Calculated properties

At the r2SCAN+rVV10 level, Co5Al4Ge (P4/mmm) (+1% uniaxial strain along [001], other dimensions held) shows a density of states within about 0.2 eV of the Fermi level of 0.357 states/eV per atom, a spin polarisation near the Fermi level of 54.00 % and a largest spin moment on one atom of 0.786 μB. At the vdW-DF3-opt2 level, La2Rh3Ge (R-3m, rhombohedral) (-3% biaxial strain in the (0001) plane) shows a density of states within about 0.2 eV of the Fermi level of 0.584 states/eV per atom, an energy relative to the unstrained cell of 23.57 meV/atom and a mean in-plane stress, positive in tension of -6.811 GPa. At the AM05 level, La4NiGa3 (Pmm2, orthorhombic) shows a density of states within about 0.2 eV of the Fermi level of 1.025 states/eV per atom. According to DFT-r2SCAN, VNb3 (Fm-3m, cubic) (on the lattice of TiNb3) has a density of states within about 0.2 eV of the Fermi level of 1.601 states/eV per atom, a mean Fermi velocity of 4.381 10⁵ m/s, a Drude plasma energy (mean over directions) of 7.602 eV and a resistivity times mean free path, ρλ (mean over directions) of 4.474 10⁻¹⁶ Ω m². At the rev-vdW-DF2 level, Mo5Al (Cmmm) (on the lattice of Ta5Al) shows a density of states within about 0.2 eV of the Fermi level of 1.037 states/eV per atom. According to LDA (VWN), TiPd3 (I4/mmm, tetragonal) has a density of states within about 0.2 eV of the Fermi level of 0.550 states/eV per atom and a mean Fermi velocity of 3.410 10⁵ m/s. At the r2SCAN-L level, ZrAuZn (P6_3/mmc, hexagonal) shows a density of states within about 0.2 eV of the Fermi level of 0.487 states/eV per atom. At the HSE03 level, ordered W0.5Mo1.5Ta0.5Nb0.5 (Cmm2, orthorhombic) shows a density of states within about 0.2 eV of the Fermi level of 0.445 states/eV per atom. At the DFT-PBEsol level, Ti3ZnAl2 (P4/mmm, tetragonal) shows a density of states within about 0.2 eV of the Fermi level of 0.867 states/eV per atom, a shear modulus (Hill average) of 67.18 GPa, a Young's modulus (Hill average) of 170.0 GPa, an elastic constant C11 of 185.2 GPa, an elastic constant C12 of 82.49 GPa and an elastic constant C13 of 94.61 GPa. According to DFT (LDA), Ba2AuCu (Amm2, orthorhombic) has a density of states within about 0.2 eV of the Fermi level of 0.727 states/eV per atom and a mean Fermi velocity of 4.293 10⁵ m/s. According to r2SCAN+rVV10, Ag2PtCuAl2 (C2, monoclinic) (on the lattice of Ir2PtCuAl2) has a density of states within about 0.2 eV of the Fermi level of 0.239 states/eV per atom. At the DFT-r2SCAN level, HgWN2 (P6_3/mmc, hexagonal) shows a density of states within about 0.2 eV of the Fermi level of 0.375 states/eV per atom. At the DFT (LDA) level, NbV2Si6 (C222, orthorhombic) shows a density of states within about 0.2 eV of the Fermi level of 0.507 states/eV per atom. According to DFT-HSE06, Y2AuPd (Fm-3m) (on the lattice of Y2RhPd) has a density of states within about 0.2 eV of the Fermi level of 0.514 states/eV per atom and a mean Fermi velocity of 7.275 10⁵ m/s. According to AM05, Mo2AsP (Pmc21) has a density of states within about 0.2 eV of the Fermi level of 0.544 states/eV per atom. At the TPSS level, RuAu3 (Cmmm) (on the lattice of RuRh3) shows a density of states within about 0.2 eV of the Fermi level of 0.797 states/eV per atom and a mean Fermi velocity of 3.879 10⁵ m/s.